La4COBr2 (P-3m1); r2SCAN; density 6.44 g/cm³; energy above competing phases 111 meV/atom; cohesive energy 5.28 eV/atom; states at Fermi level 0.63 per eV per atom
GaLu2Si (Amm2, no. 38), spin-orbit: if heavy; the Boltzmann equation for a metal (r²SCAN, scaled by Ziman's formula, with PBEsol's spin-orbit correction); phonon-limited resistivity at 77 K by Ziman's formula in r2SCAN, with any correction for spin-orbit coupling 4.31 μΩ cm
MgCu2-type Os2Pr, (331) surface plane; r2SCAN (remark: perhaps lowered by a distortion); surface energy 1.65 J/m²
tetragonal PbTiO3 (P4mm); G0W0 with spin-orbit coupling; calculated band gap 3.31 eV